Computed values

Formula & Space group & Case & Method & Calculated band gap [eV] \\
\hline
Y$_{2}$ScAlO$_{6}$ & P2$_{1}$/c, No. 14 & (0 1 0) surface, 11.1-Å-thick slab & HSE12 & 5.43 \\
Pd5Se & C2/m & (100) surface, 15.4 Å film & HSE06 & 0.00 \\
HfZrGa$_{2}$ & I-4m2, No. 119 & (1 0 0) surface, 9.6-Å-thick slab & HSE06 & 0.00 \\
MgPb2S3 & Immm & (010) surface, 11.5 Å film & PBEsol & 0.93 \\
RbInSeS & P2/m, No. 10 & - & HSE06 & 2.25 \\
Ta2WMoO11 & R3m & sheet, 2 layers & HLE17 & 2.81 \\
Cs$_{2}$MnBr$_{6}$ & Fm-3m, No. 225 & - & HSE06 & 1.23 \\
RhCo$_{3}$Pt & - & (11-20)-oriented slab, approximately 8 Å thick, with Cu on the outermost Rh sites & PBEsol & 0.00 \\